DFT results

AgSbF8 (P-1) by optB86b-vdW → volume 14.2 Å³ per atom
MoMnFe (P4₁22, no. 91) by DFT-r2SCAN → shear modulus 92 GPa, Young's modulus 230 GPa
CdIn2GeAs4 (I-42m) by r²SCAN+rVV10, Reuss's bound at 300 K → Reuss bulk modulus at 300 K by r2SCAN 60.3 GPa
SrGdCoMnO₆ (P1, no. 1) by r²SCAN+U → density 6.75 g/cm³, energy above competing phases 37 meV/atom
K₂CdO(O₂) (Cc, no. 9) by G0W0@HSE06 → least direct gap by G0W0 from HSE06 4.42 eV, excess of the least direct gap over the band gap by G0W0 from HSE06 0.00 eV
Fe₄Ti₃O₁₂ (P1, no. 1) by r²SCAN+U → largest atomic moment 3.78 μB, magnetisation 0.00 T, lead of parallel spins over the best other order -199 meV per magnetic atom
Y2Fe2GaGe2Si (P1), double counting: fixed, bands: r2scan, kelvin: 600 by r²SCAN+DMFT at 600 K with a fixed double counting, paramagnetic → paramagnet's gap by DMFT 0.0 eV, paramagnet's largest lasting local moment along one axis by DMFT 1.04 μB, largest instantaneous local moment along one axis by DMFT 1.98 μB
Be₂SnF₈ (Pbam, no. 55) by DFT-r2SCAN → shear modulus 15 GPa, Young's modulus 38 GPa
AlGeBi (R-3m, no. 166) by r²SCAN+rVV10 → volume 27.4 Å³ per atom
Ga₂SiO₅ (P6₃/mmc, no. 194) by DFT-r2SCAN → volume 10.3 Å³ per atom
Ni2HfO4 (P1) by r²SCAN+U → density 7.91 g/cm³, energy above competing phases 89 meV/atom
Ta₉Ir₂Cu (P-3c1, no. 165), (0001) slab by DFT-r2SCAN → surface energy 2.77 J/m²
In₅AsP₄ (P4/mmm, no. 123) by r²SCAN+rVV10 → formation energy -0.09 eV per atom
MgFeAg₂ (Pmma, no. 51) by DFT-r2SCAN → formation energy -0.04 eV per atom
Mn2CoGe (I-4m2), (101) surface by DFT-r2SCAN → surface energy 1.80 J/m²
In₂SbSe₅ (P3m1, no. 156) by r²SCAN+rVV10 → formation energy -0.48 eV per atom
Co2Pd6B (Fm-3m) by DFT-r2SCAN → calculated band gap 0.00 eV
Fr2PtSb2 (Cmcm), (100) surface by r²SCAN+rVV10 → surface energy 0.33 J/m²
VCu₂Bi (P-3, no. 147) by r²SCAN+rVV10 → density 9.00 g/cm³, energy above competing phases 52 meV/atom, cohesive energy 3.90 eV/atom, states at Fermi level 0.44 per eV per atom
TcAu₂Tl₅ (P4/nmm, no. 129) by DFT-r2SCAN → formation energy 0.21 eV per atom
SrCO₃ (C2/c, no. 15) by DFT-r2SCAN → density 3.85 g/cm³, energy above competing phases 309 meV/atom, cohesive energy 5.74 eV/atom; vs lab value: SrCO3 (strontianite, Pnma): density = 3.7 g/cm³
IrSbTe₄ (P-1, no. 2) by r²SCAN+rVV10 → volume 28.1 Å³ per atom
ScFe₂Ir₄Zn (P4/mmm, no. 123) by DFT-r2SCAN → volume 14.2 Å³ per atom
AuAlWO₆ (C2/m, no. 12) by DFT-r2SCAN → formation energy -1.98 eV per atom